{"formula": "YLa2Ga3", "sg": "P4/mmm", "xc": "DFT-r2SCAN", "lowest ω_opt(Γ) (< 0 if imaginary) [cm⁻¹]": 65.74}
{"formula": "purple plague (AuAl2)", "case": "+2.4% (001) biaxial strain", "xc": "EAM (force field)", "lowest ω_opt(Γ) (< 0 if imaginary) [cm⁻¹]": 166.8}
{"formula": "Ir3Au", "sg": "R-3m", "case": "+2% biaxial strain in the (0001) plane", "xc": "SevenNet-0 (machine-learned potential)", "lowest ω_opt(Γ) (< 0 if imaginary) [cm⁻¹]": 41.84}
{"formula": "Na3Ag3Sb2", "sg": "R-3m", "case": "+2% [0001] uniaxial strain", "xc": "DFT-PBEsol", "lowest ω_opt(Γ) (< 0 if imaginary) [cm⁻¹]": 41.84}
{"formula": "full-Heusler TaFe2Al", "case": "under 16 GPa pressure", "xc": "DFT-PBEsol", "lowest ω_opt(Γ) (< 0 if imaginary) [cm⁻¹]": 240.4, "average lattice thermal conductivity at 300 K [W m-1 K-1]": 41.40, "orientation-averaged phonon thermal conductivity at 300 K for isotopically pure material [W m-1 K-1]": 41.80}
{"formula": "Hg2SnGeP4", "sg": "I-4", "xc": "DFT-PBEsol", "lowest ω_opt(Γ) (< 0 if imaginary) [cm⁻¹]": 37.77}
{"formula": "Sr2CdAsSb", "sg": "Cmc21", "case": "+1.5% biaxial strain in the (010) plane", "xc": "PET-OMat-S (machine-learned potential)", "lowest ω_opt(Γ) (< 0 if imaginary) [cm⁻¹]": 48.87}
{"formula": "InAl5P6", "sg": "C222", "xc": "DFT-PBEsol", "lowest ω_opt(Γ) (< 0 if imaginary) [cm⁻¹]": 86.46, "mean high-frequency relative permittivity": 8.715, "average lattice thermal conductivity at 300 K [W m-1 K-1]": 26.20, "orientation-averaged phonon thermal conductivity at 300 K for isotopically pure material [W m-1 K-1]": 26.25, "direction-averaged n(0)": 2.952}
{"formula": "Hg3Mg5S5Se3", "sg": "P3m1", "xc": "DFT-PBEsol", "lowest ω_opt(Γ) (< 0 if imaginary) [cm⁻¹]": 15.03}
{"formula": "WRu3", "sg": "I4/mmm", "xc": "DFT-HSE06", "lowest ω_opt(Γ) (< 0 if imaginary) [cm⁻¹]": 88.99}
{"formula": "RbSnAs", "sg": "R3m", "xc": "PET-MAD-S 1.6 (machine-learned potential)", "lowest ω_opt(Γ) (< 0 if imaginary) [cm⁻¹]": 70.51, "average lattice thermal conductivity at 300 K [W m-1 K-1]": 3.635, "lattice thermal conductivity perpendicular to the c axis at 300 K [W m-1 K-1]": 4.222, "phonon thermal conductivity along the c-axis at 300 K [W m-1 K-1]": 2.461, "orientation-averaged phonon thermal conductivity at 300 K for isotopically pure material [W m-1 K-1]": 3.711}
{"formula": "NaAg4Br5", "sg": "I4/mmm", "xc": "DFT-PBEsol", "lowest ω_opt(Γ) (< 0 if imaginary) [cm⁻¹]": 19.22, "mean high-frequency relative permittivity": 5.704, "direction-averaged n(0)": 2.388, "birefringence (ne − no)": -0.026}
{"formula": "W4Nb3Mo", "sg": "Cm", "xc": "DFT-r2SCAN", "lowest ω_opt(Γ) (< 0 if imaginary) [cm⁻¹]": 145.9}
{"formula": "ZnPd2Cu", "sg": "Fm-3m", "case": "+0.8% (110) biaxial strain", "xc": "HSE03", "lowest ω_opt(Γ) (< 0 if imaginary) [cm⁻¹]": 147.5}
{"formula": "TiRuAuSn", "sg": "I-4m2", "xc": "DFT-PBEsol", "lowest ω_opt(Γ) (< 0 if imaginary) [cm⁻¹]": 104.4}
{"formula": "TaP", "sg": "I41md", "case": "+1.6% (001) biaxial strain", "xc": "DFT-PBEsol", "lowest ω_opt(Γ) (< 0 if imaginary) [cm⁻¹]": 140.6}